Q: What does PET-MAD-S 1.6 (machine-learned potential) give for Os2AgZn4Ga [R-3m]?
A: The C11 is 236.4 GPa, the C12 is 151.9 GPa, the C13 is 112.5 GPa, the C33 is 273.5 GPa and the C44 is 2.62 GPa.

Task: estimate the SevenNet-0+D3(BJ) (machine-learned potential) result for trigonal lanthanum scandium oxide (LaScO3) [P3m1] (remark: doubtful: the cell is unstable against strain in DFT).
Answer: C11 153.8 GPa, C12 171.7 GPa, C13 71.96 GPa, C33 125.4 GPa and C44 51.55 GPa

Task: estimate the SevenNet-0 (machine-learned potential) result for trigonal NiMo2 intermetallic [P-3m1] (remark: doubtful: the cell is unstable against strain in DFT).
Answer: C11 273.4 GPa, C12 231.1 GPa, C13 194.8 GPa, C33 231.4 GPa and C44 -12.56 GPa

Task: estimate the MACE-MPA-0 (machine-learned potential) result for fcc Sb [Fm-3m].
Answer: C11 56.57 GPa, C12 71.78 GPa and C44 17.66 GPa

Task: estimate the MACE-MPA-0 (machine-learned potential) result for PtCu2Al3 [P4/mmm].
Answer: C11 117.4 GPa, C12 140.9 GPa, C13 121.4 GPa, C33 223.6 GPa and C44 77.38 GPa

Q: What does MACE-MPA-0 (machine-learned potential) give for rhombohedral AlC2CuO6 [R-3]?
A: The C11 is 230.8 GPa, the C12 is 76.60 GPa, the C13 is 51.40 GPa, the C33 is 109.2 GPa and the C44 is 1.19 GPa.

Q: What does GGA-PBE give for trigonal yttrium aluminum phosphide (YAlP2) [P3m1] (in the unit cell of InAlP2)?
A: The C11 is 97.63 GPa, the C12 is 75.95 GPa, the C13 is 78.27 GPa, the C33 is 109.2 GPa and the C44 is -36.70 GPa.

Task: estimate the GGA-PBE result for hexagonal NbGa2 intermetallic [P6222] (remark: doubtful: the cell is unstable against strain in DFT).
Answer: C11 162.8 GPa, C12 77.16 GPa, C13 76.51 GPa, C33 278.9 GPa and C44 -35.29 GPa